[PET-OMAD-S (machine-learned potential)] La2Ba2AsP [Imma, no. 74]: heat of formation = -0.90 eV atom⁻¹
[SevenNet-l3i5 (machine-learned potential)] Zn3CdMgO5 [Imm2, no. 44]: heat of formation = -1.57 eV atom⁻¹
[SevenNet-0 (machine-learned potential)] PbNaCl3 [Pm, no. 6]: heat of formation = -1.48 eV atom⁻¹
[AM05] AlAuSc2 [P4/mmm, no. 123]: heat of formation = -0.61 eV atom⁻¹